DFT results

According to DFT-r2SCAN, Nb3Sb2Te5 (P42/mnm) (elements: metals) has a minimum swap energy ΔE_swap over pairs of unlike atoms of 0.00 eV.
According to the study of a defect in HSE06 (with r2SCAN's lattice and size correction), a Mo self-interstitial in Ca₃MoO₆ (R3̄, #148) has a donor ionisation energy EC − ED calculated with HSE06 of 0.50 eV and a distance of the deepest charge transition level from the closer band edge, calculated with HSE06 of 1.89 eV.
According to the study of a defect (r2SCAN, against HSE06's band edges), Si substituting for Se in SnGe₄Te₄Se (R3m, #160) has a defect formation energy for a midgap Fermi level, minimized over the allowed atomic chemical potentials of 1.80 eV.
At the DFT-r2SCAN level, MnZr2N3 (C2/m) shows a rigidity modulus of 129 GPa and an E of 325 GPa.
According to r2SCAN, against HSE06's band edges, Cu substituting for Zn in Zn₂GaPN₄ (I4̄, #82) has a donor energy level below the bottom of the conduction band of 3.25 eV, an acceptor level above the VBM of 2.14 eV, an ionization energy of the deepest defect level, measured from the nearer band edge of 1.74 eV, a defect emission peak energy of 1.74 eV and a defect capture barrier Eb (classical) of 1.88 eV.
At the DFT-r2SCAN level, Y₁₅MoPt₁₆P₁₆ (Fmm2, #42) (spin-unpolarized) shows a mean atomic volume of 18.7 Å^3/atom.
At the DFT-HSE06 level, delafossite AgGaO₂ (R3̄m, #166) shows a computed minimum vertical gap between the valence and conduction bands of 3.47 eV. When AgGaO2 (β, cristobalite structure, Pna21) is measured, the band gap is 2.18 eV.
At the DFT-r2SCAN level, BaLaCuS₃ (101) (Pnma, #62) shows a specific surface energy of 0.56 J m⁻².